Simulation summary

With PBE, we obtain for MoWO6 (space group P4mm) (remark: doubtful) a unit cell dimension c of 4.064 Å.
Calculations on a 2D form of NbW3Te3SSe4 with r2SCAN yield an average nearest-neighbor distance of 2.542 Å, a thickness d from the bottommost to the topmost atom of 3.793 Å, a length of lattice vector a of 6.856 Å, a length of lattice vector b of 6.857 Å, an average distance from S to its 3 nearest neighbors of 2.417 Å and an average distance from Te to its 3 nearest neighbors of 2.747 Å.
Calculations on Ag substituting for Au in SrAuSi3 (space group I4mm) (1 in 5) with PET-MAD-S 1.6 (machine-learned potential) yield a substitutional energy of 0.94 eV.
Calculations on a neutral In-on-Sc antisite in InScO3 (space group R32) (40-atom cell) with PBEsol yield a computed largest energy gap near the Fermi level of 2.686 eV and a computed energy gap between occupied and unoccupied states of 2.686 eV.
Calculations on ScInN2 (space group C2) with PET-OMat-S+D3(BJ) (machine-learned potential) yield a formation energy from the elements of -0.96 eV/atom.
Calculations on TaNb3C4 (space group Pm-3m) with PBEsol (remark: doubtful: it includes the strain energy of another functional's geometry) yield a ΔH_mix relative to TaC (Fm-3m) and NbC (Fm-3m) of -2.301 meV per atom.
Calculations on WMo5 (space group P2/m) with PBEsol yield a shortest interatomic contact of 2.705 Å.
With PET-OMat-S+D3(BJ) (machine-learned potential), we obtain for InGaSbAs (space group R3m) a formation energy from the elements of -0.14 eV/atom.
With LDA, we obtain for a sheet of NiPO3 (space group C2/m) (1 layer) (remark: not the ground state) an ionization energy of 7.39 eV.
Calculations on a (100) film of MgSiO3 (about 10 Å thick (on the ordered crystal's own axes), with Ti for the outermost Si) with vdW-DF2 yield a computed min. direct gap of 3.031 eV.
Calculations on Au substituting for Cu in NiCuAl3 (space group P-3m1) (1 in 6) with PBEsol yield a substitutional energy of -0.23 eV.
Calculations on Li2AlInSe4 (space group I-4) with r2SCAN yield a cell volume per atom of 24.7 Å^3/atom.